crystal & space group & method & remark & result \\
\hline
Zr₂Pt₂GaSb & #122 & DFT (LDA) & - & directional harmonic mean hole mass ⟨1/mh*⟩⁻¹ 0.608 m₀ \\
BGaAl₃As₅ & #44 & DFT-PBEsol & - & directional harmonic mean hole mass ⟨1/mh*⟩⁻¹ 0.207 m₀; Voigt–Reuss–Hill shear modulus 45.56 GPa; Young's modulus (Voigt–Reuss–Hill average) 114.7 GPa; Poisson's ratio (Voigt–Reuss–Hill average) 0.259; empirically estimated Vickers hardness 6.880 GPa \\
Ga₅P₄As & #160 & DFT-PBEsol & - & directional harmonic mean hole mass ⟨1/mh*⟩⁻¹ 0.197 m₀ \\
Tl₃InF₄ & #107 & rVV10 & - & directional harmonic mean hole mass ⟨1/mh*⟩⁻¹ 2.324 m₀; maximum zone-centre vibrational frequency of the computational cell 256.6 cm^-1 \\
Cs₂GeP₂ & #72 & DFT-PBEsol & - & directional harmonic mean hole mass ⟨1/mh*⟩⁻¹ 0.848 m₀; Voigt–Reuss–Hill shear modulus 8.40 GPa; Young's modulus (Voigt–Reuss–Hill average) 22.02 GPa; Poisson's ratio (Voigt–Reuss–Hill average) 0.310; polycrystalline P-wave velocity 2.763 km/s \\
W₄S₆TeSe & #8 & optPBE-vdW & - & directional harmonic mean hole mass ⟨1/mh*⟩⁻¹ 0.906 m₀; formation energy referenced to the Pm phases of W₂S₃Se and W₂S₃Te 0.174 meV/atom \\
half-Heusler TaIrGe & - & rSCAN & - & directional harmonic mean hole mass ⟨1/mh*⟩⁻¹ 0.650 m₀ \\
InSb₃N₂As₂ & #156 & r²SCAN-L & - & directional harmonic mean hole mass ⟨1/mh*⟩⁻¹ 0.229 m₀ \\
K₂MgZnAu₂Se₄ & #21 & DFT-PBEsol & - & directional harmonic mean hole mass ⟨1/mh*⟩⁻¹ 0.396 m₀; Voigt–Reuss–Hill shear modulus 4.69 GPa; Young's modulus (Voigt–Reuss–Hill average) 13.17 GPa; maximum zone-centre vibrational frequency of the computational cell 294.2 cm^-1; Poisson's ratio (Voigt–Reuss–Hill average) 0.404; polycrystalline P-wave velocity 2.277 km/s \\
In₂GaAl₂Sb₅ & #119 & optB86b-vdW & doubtful: the gap is so narrow that the bands may be inverted & directional harmonic mean hole mass ⟨1/mh*⟩⁻¹ 0.045 m₀ \\
Ga₂AlAs₃ & #36 & PBEsol+D3 & - & directional harmonic mean hole mass ⟨1/mh*⟩⁻¹ 0.173 m₀ \\
lead orthosilicate & #139 & vdW-DF3-opt2 & - & directional harmonic mean hole mass ⟨1/mh*⟩⁻¹ 0.841 m₀ \\
MgCuP & P63mc & MS1 & - & directional harmonic mean hole mass ⟨1/mh*⟩⁻¹ 0.258 m₀ \\
Ba3Sn2O7 & Cmmm & DFT-PBEsol & - & directional harmonic mean hole mass ⟨1/mh*⟩⁻¹ 1.233 m₀ \\
BaSrI₃Cl & #160 & hybrid DFT (HSE06) & - & directional harmonic mean hole mass ⟨1/mh*⟩⁻¹ 0.965 m₀; maximum zone-centre vibrational frequency of the computational cell 132.0 cm^-1 \\
InGa₃Al₃P₇ & #160 & DFT (r2SCAN) & - & directional harmonic mean hole mass ⟨1/mh*⟩⁻¹ 0.375 m₀ \\